First-principles data

Ta in Im-3m | HSE06 | density of electronic states g(E) within roughly 0.2 eV on either side of the Fermi level: 1.067 states/eV per atom | mean Fermi velocity ⟨v_F⟩: 7.098 10⁵ m/s
Hf4Si2CN in P-3m1 | r²SCAN+D3(BJ)-ATM | density of electronic states g(E) within roughly 0.2 eV on either side of the Fermi level: 0.328 states/eV per atom
Pt2Fe5Pd in Imm2 | optPBE-vdW | density of electronic states g(E) within roughly 0.2 eV on either side of the Fermi level: 1.033 states/eV per atom | DOS spin polarization near E_F: -66.21 % | largest single-site spin moment (m_max): 2.721 μ_B
Fe5Ir4 in I4/mmm | r²SCAN (remark: not the ground state) | density of electronic states g(E) within roughly 0.2 eV on either side of the Fermi level: 0.913 states/eV per atom | DOS spin polarization near E_F: -6.34 % | largest single-site spin moment (m_max): 2.843 μ_B
PtPdHgIn in Pmmm, at 4 GPa | PBEsol | density of electronic states g(E) within roughly 0.2 eV on either side of the Fermi level: 0.432 states/eV per atom | mean Fermi velocity ⟨v_F⟩: 6.656 10⁵ m/s
Mn2B2Ge in Cmmm | r²SCAN-L | density of electronic states g(E) within roughly 0.2 eV on either side of the Fermi level: 0.540 states/eV per atom | DOS spin polarization near E_F: 36.38 % | largest single-site spin moment (m_max): 0.876 μ_B
Pd6In2SnSb in P-6m2 | BLYP | density of electronic states g(E) within roughly 0.2 eV on either side of the Fermi level: 0.470 states/eV per atom
CdMnAu2 in Fm-3m | r²SCAN+SOC | density of electronic states g(E) within roughly 0.2 eV on either side of the Fermi level: 0.350 states/eV per atom | largest single-site spin moment (m_max): 4.200 μ_B | maximum magnitude of the site-projected orbital moment: 0.016 μ_B
ZnSnGePAs in P1, +2% biaxial strain in the (001) plane | optB88-vdW | density of electronic states g(E) within roughly 0.2 eV on either side of the Fermi level: 0.034 states/eV per atom
GdAu6Si2 in P4/mmm | rev-vdW-DF2+U (remark: doubtful) | density of electronic states g(E) within roughly 0.2 eV on either side of the Fermi level: 0.313 states/eV per atom
Nb2GaC (niobium gallium carbide) in R-3m | PBEsol+SOC | density of electronic states g(E) within roughly 0.2 eV on either side of the Fermi level: 0.447 states/eV per atom | mean Fermi velocity ⟨v_F⟩: 4.761 10⁵ m/s
Au2TaSe in R-3m | r²SCAN | density of electronic states g(E) within roughly 0.2 eV on either side of the Fermi level: 0.481 states/eV per atom | mean Fermi velocity ⟨v_F⟩: 4.212 10⁵ m/s